Simulation summary

[r2SCAN+rVV10 on rescaled r2SCAN geometries] AlMo3 (Pm-3n), V_Mo–P complex, P next to 11 Mo and 1 Al, one Al atom moved from its own site to a site of Mo (remark: not checked against measurements): binding energy of interstitial P to the vacancy (positive if they attract, without zero-point energy) = 7.03 eV, binding energy of interstitial P to the vacancy (positive if they attract, with zero-point energy from r2SCAN) = 7.06 eV
[LC-ωPBE-D3(BJ)/SMD//B3LYP-D4] aqueous cleavage of the Hf-N bond of Hf(NH2)3-NHHf(NH2)3 (a cluster model of a nitrogen-rich nitride of Hf) by HF2⁻, 3 further explicit waters, etchant at 1 mol/L, a path on which the metal first binds the new group (remark: this method missed its lab check; includes the metal's uptake of water; the metal may hold too few waters; forms with a further bridge, which can be much lower, were left out): Gibbs energy of the fourth transition state relative to the separated reactants (H transfer, 25 °C) = -410.6 kJ/mol, Gibbs energy of the fourth intermediate relative to the separated reactants (with the bond whole and a new group other than water on the metal, 25 °C) = -428.5 kJ/mol, Gibbs energy of the fifth transition state relative to the separated reactants (Hf-N breaks, 25 °C) = -393.4 kJ/mol
[DD-PBE0 on HSE06 geometries] C-type Y2O3, Al incorporated on the Y sublattice next to a missing O atom, charge -1, spin 1/2, on the Y site with 6 O at a mean 2.28 Å, about C1 symmetry, nucleus: Al with 2 O at 1.80 to 1.81 Å, part of the defect, 3.31 Å from the atom with the most spin: quadrupole coupling eQVzz/h of ²⁷Al = 20.7 MHz, net spin on the atom (in its Voronoi cell) = 0.108 electrons
[HISS] an O vacancy with added 2 H near the interface of monoclinic HfO2(001) on amorphous SiO2, 2.5 Å into the monoclinic HfO2 from interface 1 (remark: one site in one model; the passivant doesn't stay bonded at the defect; its depth differs with its charge; the same calculation in HSE06 missed its lab check): transition level above valence band of monoclinic HfO2 (+4/+2) = 2.55 eV
[r2SCAN+rVV10] adsorbate-free Mo(110), band of the umbrella of CH3 bonded to O (one mode per cell) at the reacting site before the step OMe* → H2C=O* + H* (earlier: OMe is adsorbed alone), 1.1 nm² cell (remark: such values missed their lab check in r2SCAN+rVV10): harmonic wavenumber = 1442 cm-1, harmonic wavenumber with D in place of H = 1084 cm-1
[r2SCAN on r2SCAN+rVV10 geometries] bare Si0.5Ge0.5(100), with buckled dimers (p(2×2)), C atom (in C9H17HfN2; bonded to H, 2 C and Hf; one of 5 alike) of reacted HfCp(NMe2)3 (split into C9H17HfN2 (on Ge) and C2H6N (on Si)), coverage 0.82 per nm² (remark: one random arrangement of the alloy; other products may be lower): Bader charge of C (ground state) = -0.20 e, Bader charge of C (with the core hole, counting its charge) = -1.31 e, adsorbate's gain of Bader electrons with the core hole (which overstates the charge transfer) = 0.20, range of the initial-state C 1s shifts over the like atoms (highest less lowest) = 0.12 eV
[DFT-r2SCAN] low-density non-crystalline InGaZnO4 (mass density 5.24 g/cm³), O atom (bonded to 2 Ga and 1 Zn; 2.98 Å from the defect) at an O vacancy with one H 2.8 Å away (charge -1; as H on metal; the missing O was bonded to 2 Ga and 2 Zn; the metals nearest to the vacant site are Ga at 1.5 Å, Ga at 1.6 Å, Zn at 2.5 Å, Zn at 2.8 Å and Ga at 3.6 Å) (remark: such values missed their lab check; a learned potential made the glass; metals trap two of the electrons, and in HSE06 such forms are almost never as stable as charge +1): quadrupole coupling C_Q of ¹⁷O = 5.35 MHz, field-gradient asymmetry η = 0.57
[DD-PBE0 on HSE06 geometries] zincblende GaAs, W incorporated on the Ga sublattice, charge 0, spin 1/2, about D2d symmetry, nucleus: As with 4 Ga at 2.45 to 2.46 Å, 4.71 Å from the atom with the most spin, mean of 8 alike (remark: the ground state is unsure): quadrupole coupling eQVzz/h of ⁷⁵As = -2.83 MHz, net spin on the atom (in its Voronoi cell) = 0.004 electrons
[DFT-HSE06] a Si vacancy with added 3 H near the interface of Si3N4 on Si(001), 3.8 Å into the Si from interface 1 (remark: one site in one model; the defect moves or rebonds away from this site; includes a wider rearrangement of the stack; the carrier is trapped on other atoms nearby; not checked against measurements): binding energy (positive if bound) relative to 3 free H atoms (charge 0 before and after) = 8.69 eV, binding energy (positive if bound) relative to 3 free H atoms (Fermi level at mid-gap of Si) = 8.69 eV
[DFT-r2SCAN] ferroelectric orthorhombic HfO2, N incorporated on the O sublattice next to Ta incorporated on the Hf sublattice, in its lowest form at each charge (remark: not checked against measurements): relaxation volume (charge -1, Fermi level at the valence band top) = 1.8 Å³, relaxation volume (charge -1, Fermi level at the conduction band bottom) = 0.0 Å³
[DFT-r2SCAN] F at the coincidence interface of Rh(111) with O-terminated α-quartz SiO2(0001), one solute atom per 0.81 nm², matched at 13:4 surface cells, rotated by 13.9°, SiO2 strained by -1.5% and -1.5% (remark: this method missed its lab check; an idealized interface, with no sites tried inside the SiO2; a lower, rearranged form isn't counted; the host has moments that may be an artifact; the fracture surfaces are metastable; the bare oxygen-rich face may have a lower form): Rice-Wang change in the work of separation per solute atom (negative if embrittling) (solute on the Rh fracture surface) = -1.20 eV, change in the work of separation per area (solute on the Rh fracture surface) = -0.24 J/m²
[DFT (LDA)] tetragonal polymorph of Hf0.5Zr0.5O2 (P42/nmc) with 6.25% of its cation sites taken by Mg and 6.25% by W, stress-free, one quasi-random Hf14Zr14Mg2W2O64 cell (remark: not checked against measurements; the tetragonal cell is distorted, and is tetragonal only on average): mean optical permittivity = 5.37
[DFT-r2SCAN] RhSi (Pnma), Au interstitial (remark: not checked against measurements; it pushes an atom of Rh off its site): solution energy (against bulk Au) = 3.90 eV
[DD-RSH-CAM] galena (PbS) (Fm-3m), interstitial K: distance from the K atom to its nearest neighbour, S (charge +1) = 2.87 Å
[ωB97M-V/SMD//B3LYP-D4] aqueous Ge(OH)-OGeOH + OH⁻ reaction (Ge–O cleavage, GeO cluster model), 3 further explicit waters, etchant at 1 mol/L, associative path (remark: this method missed its lab check): gas-phase electronic part of the Gibbs energy barrier at 25 °C = 77.8 kJ/mol, continuum solvation part of the Gibbs energy barrier at 25 °C = 1.0 kJ/mol, zero-point part of the Gibbs energy barrier at 25 °C = -4.8 kJ/mol, thermal enthalpy part of the Gibbs energy barrier at 25 °C = -1.2 kJ/mol, entropic (-TΔS) part of the Gibbs energy barrier at 25 °C = 0.1 kJ/mol
[LAK on r2SCAN geometries] GaSb (space group F-43m) doped with Si to 1.1×10²¹ cm⁻³ (6.25% substitution of Sb), periodic array of neutral dopants, at the undoped r2SCAN+rVV10 lattice, no spin-orbit coupling (remark: not checked against measurements): Fermi level below the valence band edge (undoped host with as many holes in rigid bands) = 0.388 eV, density of states at the Fermi level (undoped host with as many holes in rigid bands) = 4.7e+21 per eV per cm³
[ωB97M-V/C-PCM//B3LYP-D4] Si–O bond scission by water in the low-k SiOCH cluster model Si(CH3)(OH)2–OSiH3 under aqueous conditions, 2 further explicit waters, in pure water, associative path (remark: this method missed its lab check): Gibbs energy of the reactant complex relative to the separated reactants (25 °C) = 14.1 kJ/mol, Gibbs energy of the first transition state relative to the separated reactants (Si-O forms and 2 H transfers, 25 °C) = 116.9 kJ/mol, Gibbs energy of the first intermediate relative to the separated reactants (adduct, 25 °C) = 116.3 kJ/mol, Gibbs energy of the second intermediate relative to the separated reactants (adduct, 25 °C) = 58.0 kJ/mol, Gibbs energy of the third transition state relative to the separated reactants (Si-O breaks and 3 H transfers, 25 °C) = 124.6 kJ/mol, Gibbs energy of the product complex relative to the separated reactants (25 °C) = 28.5 kJ/mol
[rev-vdW-DF2] low-cristobalite SiO2(101) (single-silanol coverage: 4.9 nm⁻²), band of the Zr-Cl stretch of Cl bonded to Zr (one mode per cell) at the reacting site after the step Hf-O-H* + ZrCl4 → Hf-O-ZrCl3* + HCl (earlier: HfCl4 binds at O-H and loses Cl as HCl, then H2O replaces the grafted group's Cl with OH, releasing HCl (three times)), 1.6 nm² cell (remark: the product may have lower forms): mean length of the stretching bonds = 2.433 Å
[r2SCAN + one-dimensional multiphonon theory with HSE06 coupling] β-Ga2O3 (C2/m), S on O's site next to a vacancy of Ga, on the Ga site with 4 O neighbours at a mean 1.84 Å and the O site with 4 Ga neighbours at a mean 2.01 Å, net spin 1 μB at charge +2 and 0 μB at charge +1, in a metastable form at charge +2 and +1 (remark: it has rearranged away from the named sites; one charge is never the lowest (negative U); the same atoms are lower as another defect; other routes probably dominate; such values missed their lab check badly, and real capture can be far faster): direct multiphonon capture cross-section at 300 K (electron capture at charge +2) = 1.9e-15 cm²
[rev-vdW-DF2] reaction Cu(P(CH3)3)(Cp)* → Cu(cyclo[CCHCHCHCH])(P(CH3)3)* + H* on Al/Cu-terminated η2-CuAl(001) (axes b < c < a) (remark: this method missed its lab check): activation barrier from the adsorbed reactant = 1.10 eV, energy of the transition state relative to the gas-phase reactant = -0.82 eV
[rev-vdW-DF2] reaction NiH(tmeda)Cl* + H* → Ni(tmeda)Cl* + H2* on Al-terminated NiAl(100), tmeda: tetramethylethylenediamine (remark: this method missed its lab check; the saddle has no imaginary mode on a rigid slab): activation barrier from the separately adsorbed reactants = 1.63 eV
[LC-ωPBE-D3(BJ)/SMD//B3LYP-D4] aqueous WO2(OH)-OWO2OH + HF2⁻ reaction (W–O cleavage, WO3 cluster model), 1 further explicit water, etchant at 1 mol/L, a path on which the metal first binds the new group (remark: this method missed its lab check; the metal has fewer neighbors than in many solids, so may react far more easily than its film; the metal may hold too few waters; with so few waters the barrier may be far off; ωB97M-V's barriers on metals are below measured ones; forms with a further bridge, which can be much lower, were left out): Gibbs energy barrier at 25 °C (largest rise from the reactants or any minimum reached first) = 34.0 kJ/mol, log10 of the Eyring rate per bond in s⁻¹ (25 °C, 1 mol/L of etchant) = 6.8
[DFT-r2SCAN] amorphous gallium zinc oxide with an atomic Ga:Zn ratio of 1:2, O atom (bonded to 1 Ga and 3 Zn; 3.64 Å from the defect) at interstitial H (charge -1; as a hydroxyl; nearest metals Zn at 2.4 Å, Zn at 2.5 Å, Ga at 2.6 Å, Zn at 2.7 Å and Ga at 3.2 Å) (remark: such values missed their lab check; a learned potential made the glass; the structure isn't a minimum in HSE06; metals trap two of the electrons, and in HSE06 such forms are almost never as stable as charge +1; includes a lasting rearrangement of the glass): quadrupole coupling C_Q of ¹⁷O = 2.98 MHz, field-gradient asymmetry η = 0.85
[PBEsol ΔSCF on HSE06 geometries] amorphous Al2O3 on amorphous InGa3Zn2O8, O atom (bonded to 3 Al at 1.83 to 2.06 Å and 1 Sn at 2.18 Å; bonded to the added Sn; 2.0 Å into the amorphous Al2O3 from the interface) at Sn on Ga's site with added H (charge +2; 0.6 Å into the amorphous InGa3Zn2O8 from the interface) in a stack (remark: atoms' shifts narrowly missed their lab check; one small model of the interface; includes a wider rearrangement of the stack; an unsure alignment): core-level O 1s binding-energy shift (relative to the same atom without the defect) = 0.64 eV, initial-state part of the O 1s shift (relative to the same atom without the defect) = 1.13 eV, final-state (screening) part of the O 1s shift (relative to the same atom without the defect) = -0.49 eV